| Compound | Space group | Case | Functional | Result | lab value |
|---|---|---|---|---|---|
| Mg₃SeTe₃Zn | Pm | - | r2SCAN meta-GGA | D_calc 4.074 g/cm3; average nearest-neighbour interatomic distance 2.640 Å; length of lattice vector a 7.646 Å; length of lattice vector b 4.417 Å; length of lattice vector c 7.690 Å; lattice parameter β (conventional cell) 109.6 deg | - |
| CdKNaS₂Se₂Si | P1 | - | r2SCAN meta-GGA | D_calc 3.534 g/cm3; average nearest-neighbour interatomic distance 2.447 Å; length of lattice vector a 5.424 Å; length of lattice vector b 5.553 Å; length of lattice vector c 7.019 Å; average K-site bond length (4 nearest neighbors) 3.249 Å | - |
| AgCuZr₄ | Cmmm | - | r2SCAN meta-GGA | D_calc 7.283 g/cm3; average nearest-neighbour interatomic distance 2.940 Å; length of lattice vector a 4.591 Å; length of lattice vector b 11.59 Å; length of lattice vector c 4.596 Å; average Ag-site bond length (8 nearest neighbors) 2.940 Å | - |
| GaLaNi₂ | P6₃/mmc | - | r2SCAN meta-GGA | D_calc 7.422 g/cm3; average nearest-neighbour interatomic distance 2.538 Å; length of lattice vector a 4.179 Å; length of lattice vector c 9.646 Å; average La-site bond length (2 nearest neighbors) 2.815 Å | - |
| stannic sulfide | R3̄m | - | r2SCAN+D3(BJ) | D_calc 4.395 g/cm3; average nearest-neighbour interatomic distance 2.569 Å; length of lattice vector a 3.659 Å; length of lattice vector c 53.61 Å; shortest distance between tin and a neighbouring atom 2.569 Å | a = 3.647, c = 53.118 Å (18R); SnS2 (hexagonal, P-3m1): density 4.5 g/cm³ |
| MgGeAs2O8 | C2/m | - | r2SCAN meta-GGA | D_calc 4.601 g/cm3; average nearest-neighbour interatomic distance 1.720 Å; length of lattice vector a 7.917 Å; length of lattice vector b 5.366 Å; length of lattice vector c 6.369 Å; lattice parameter β (conventional cell) 91.20 deg | - |
| Al₄N₃P | P4̄3m | - | r2SCAN meta-GGA | D_calc 2.980 g/cm3; average nearest-neighbour interatomic distance 1.992 Å; length of lattice vector a 4.654 Å; average distance between P and its 4 nearest neighbours 2.196 Å; average distance between N and its 4 nearest neighbours 1.962 Å | - |
| AgCuGa₂Se₄ | I4̄2m | - | r2SCAN meta-GGA | D_calc 5.586 g/cm3; average nearest-neighbour interatomic distance 2.442 Å; length of lattice vector a 5.625 Å; length of lattice vector c 11.78 Å; average Ga-site bond length (4 nearest neighbors) 2.448 Å | - |
| L21 Co₂GaTa | - | biaxial ε_∥ = -3.6%, (001) plane | r2SCAN meta-GGA | D_calc 12.19 g/cm3; average nearest-neighbour interatomic distance 2.540 Å; minimum distance from Ta to its nearest neighbors 2.540 Å; longest Ta bond length in the first coordination shell 2.540 Å; ε_zz (z normal to the (001) plane) 4.595 % | - |
| Ag₂In₄Y | P4/mmm | - | r2SCAN meta-GGA | D_calc 7.796 g/cm3; average nearest-neighbour interatomic distance 2.930 Å; length of lattice vector a 4.720 Å; length of lattice vector c 7.303 Å; average Y-site bond length (14 nearest neighbors) 3.263 Å | - |
| O₂P₂Se | I4/mmm | - | r2SCAN meta-GGA | D_calc 4.537 g/cm3; average nearest-neighbour interatomic distance 2.195 Å; length of lattice vector a 3.435 Å; length of lattice vector c 10.72 Å; average P-site bond length (4 nearest neighbors) 2.012 Å | - |
| AgZn₂Zr | Amm2 | - | DFT (PBEsol) | D_calc 8.273 g/cm3; average nearest-neighbour interatomic distance 2.667 Å; length of lattice vector a 4.223 Å; length of lattice vector b 2.845 Å; length of lattice vector c 11.02 Å; average Ag-site bond length (13 nearest neighbors) 2.918 Å | - |
| Y2SiS | R-3m | - | r2SCAN meta-GGA | D_calc 4.220 g/cm3; average nearest-neighbour interatomic distance 2.853 Å; length of lattice vector a 4.032 Å; length of lattice vector c 19.96 Å; average Y-site bond length (6 nearest neighbors) 2.861 Å | - |
| MoRuTaW | P4mm | - | r2SCAN meta-GGA | D_calc 14.83 g/cm3; average nearest-neighbour interatomic distance 2.701 Å; length of lattice vector a 3.153 Å; length of lattice vector c 6.329 Å; average W-site bond length (8 nearest neighbors) 2.729 Å | - |
| L10 CrPt | P4/mmm | - | r2SCAN meta-GGA | D_calc 14.32 g/cm3; average nearest-neighbour interatomic distance 2.719 Å; length of lattice vector a 2.741 Å; length of lattice vector c 3.813 Å; average Cr-site bond length (12 nearest neighbors) 2.726 Å | - |
| dibismuth triselenide | P3̄m1 | - | r2SCAN+D3(BJ) | D_calc 7.365 g/cm3; average nearest-neighbour interatomic distance 2.893 Å; length of lattice vector a 4.136 Å; length of lattice vector c 9.968 Å; average Bi-site bond length (6 nearest neighbors) 2.961 Å | Bi2Se3 (R-3m): density 7.51 g/cm³ (298 K) |
| La₂P₂PtRh | P6̄m2 | - | r2SCAN meta-GGA | D_calc 8.435 g/cm3; average nearest-neighbour interatomic distance 2.656 Å; length of lattice vector a 4.172 Å; length of lattice vector c 8.327 Å; average Rh-site bond length (3 nearest neighbors) 2.409 Å | - |
| HfPd₂Zr₃ | P4mm | - | r2SCAN meta-GGA | D_calc 9.277 g/cm3; average nearest-neighbour interatomic distance 2.888 Å; length of lattice vector a 3.315 Å; length of lattice vector c 10.83 Å; average Pd-site bond length (12 nearest neighbors) 3.035 Å | - |
| Se₄WZn | C2/c | - | rVV10 | D_calc 6.031 g/cm3; average nearest-neighbour interatomic distance 2.452 Å; length of lattice vector a 7.906 Å; length of lattice vector b 17.44 Å; length of lattice vector c 5.878 Å; lattice parameter β (conventional cell) 129.8 deg | - |
| lithium indium ditelluride | P3̄m1 | - | r2SCAN meta-GGA | D_calc 5.717 g/cm3; average nearest-neighbour interatomic distance 3.004 Å; length of lattice vector a 4.249 Å; length of lattice vector c 7.003 Å; average In-site bond length (6 nearest neighbors) 2.994 Å | LiInTe2 (tetragonal, I-42d): density 4.87 g/cm³ |
| Mg₂Zn₆Zr | P6/mmm | - | r2SCAN meta-GGA | D_calc 5.910 g/cm3; average nearest-neighbour interatomic distance 2.661 Å; length of lattice vector a 7.623 Å; length of lattice vector c 2.971 Å; average Zr-site bond length (14 nearest neighbors) 2.955 Å | - |
| Ge₃TaTi₂ | Pmmm | - | DFT (PBEsol) | D_calc 8.766 g/cm3; average nearest-neighbour interatomic distance 2.762 Å; length of lattice vector a 2.891 Å; length of lattice vector b 3.735 Å; length of lattice vector c 8.675 Å; average Ge-site bond length (12 nearest neighbors) 2.810 Å | - |
| Ag₂CdGeS₂Te₂ | C2 | - | HSE06 hybrid DFT | D_calc 5.457 g/cm3; average nearest-neighbour interatomic distance 2.459 Å; length of lattice vector a 13.52 Å; length of lattice vector b 5.977 Å; length of lattice vector c 5.963 Å; lattice parameter β (conventional cell) 114.6 deg | - |
| KNa₂RbSe₂ | P4mm | - | r2SCAN meta-GGA | D_calc 3.027 g/cm3; average nearest-neighbour interatomic distance 3.079 Å; length of lattice vector a 4.816 Å; length of lattice vector c 7.770 Å; average K-site bond length (9 nearest neighbors) 3.578 Å | - |